compound & space group & case & theory & calculated band gap E$_g$ [eV] \\
\hline
F5 N2 P1 & P1 & P = 3 GPa & HSE06+D3(BJ) & 10.04 \\
Mg1 O8 P2 Sn1 & C2/m & -1.5% biaxial strain parallel to (100) & hybrid DFT (HSE06) & 4.99 \\
ordered Ba$_{0.5}$Sr$_{1.5}$MgAs$_2$ & Cm & - & DD-r2SCANH & 2.05 \\
ordered Rb$_2$NaAs$_{0.5}$P$_{0.5}$ & P$\bar{6}$m2 & - & AM05 & 0.21 \\
ordered Mg$_{0.25}$Cd$_{0.5}$Zn$_{0.25}$Se & Cm & - & hybrid DFT (HSE06) & 2.04 \\
ordered Cd$_{0.5}$Hg$_{0.5}$S$_{0.5}$Te$_{0.5}$ & Pm & - & CAM-B3LYP & 2.95 \\
Au1 Bi1 O6 Sr2 & C2/m & +0.8% biaxial strain parallel to (010) & DFT (r2SCAN) & 1.85 \\
ordered Ge$_{0.5}$Si$_{0.5}$C & P$\bar{4}$m2 & P = 8 GPa & DD-r2SCANH & 2.56 \\
Ti2Ga & Immm & - & hybrid DFT (HSE06) & 0.00 \\
Ag3 Rb1 S2 & P$\bar{4}$m2 & P = 0.5 GPa & DFT-LDA & 0.00 \\
ordered Ba$_{0.5}$Sr$_{0.5}$ZrO$_3$ & Imm2 & constrained to the BaSrPb$_2$O$_6$ lattice & hybrid DFT (HSE06) & 4.85 \\
C3 Hf3 Ta2 V1 & P3m1 & - & hybrid DFT (HSE06) & 0.00 \\
Fr1 Li1 Po2 Zn1 & I$\bar{4}$m2 & - & DFT (r2SCAN) & 1.03 \\
Bi1 I6 Rh1 & C2 & - & rVV10 & 0.87 \\
Ag1 Cu1 Hg1 Pb1 Te4 & I$\bar{4}$ & constrained to the AgCuHgGeTe$_4$ lattice & HSEsol & 0.00 \\
Ba2 Ca1 O3 & C2/c & +1.2% [001]/[010] shear strain & DD-r2SCANH & 5.69 \\